Calculated properties

Formula	Space group	Case	Theory	Remark	Result
ZnPt₂Rh	P4/mmm	-	rMS-RPBEl	-	E_f -0.28 eV atom⁻¹
PH₂F₃	Cmcm	at 1.5 GPa	HSE06+D3	-	atomic volume 10.6 Å³/atom
Al2BP3	P3m1	-	PET-OMat-S (machine-learned potential)	-	atomic volume 17.8 Å³/atom
In₄NiCoCa₂	Amm2	on the lattice of Ca2NiAuIn4	PBEsol	-	net spin moment 0.05 μ_B/atom
AgAu₅	P4/mmm	-	r2SCAN	-	E_f -0.02 eV atom⁻¹
Ba₃As₂P₄N₈O₆	P1̄	+2.4% uniaxial strain along [001]	r²SCANh	-	atomic volume 13.8 Å³/atom
ordered Ba₀.₅Sr₀.₂₅Ca₀.₂₅	P4mm	-	PBEsol	doubtful	resistivity ρ at 300 K 92.0 μΩ cm
MnAgGa	P63/mmc	-	r2SCAN	-	density of states within about 0.2 eV of the Fermi energy 0.473 states/eV per atom; spin polarization around the Fermi energy -46.45 %; highest spin moment of any atom 4.088 μ_B
GaCdAsS	R3m	+2% biaxial strain in the (0001) plane, other dimensions held	PET-OMAD-S+D3(BJ) (machine-learned potential)	-	E_strained − E_unstrained 8.311 meV/atom; average in-plane stress (tensile positive) 2.782 GPa
Cu₂GeS₂Te	Imm2	at 12 GPa	r2SCAN	-	atomic volume 18.4 Å³/atom
MgNa₂Cl₄	Cmmm	-	r²SCAN+D3(BJ)	-	calculated E_g^dir 6.202 eV
B₅N₃PAs	Imm2	-	PBEsol	without LO-TO splitting	ω_max(Γ) 1012 1/cm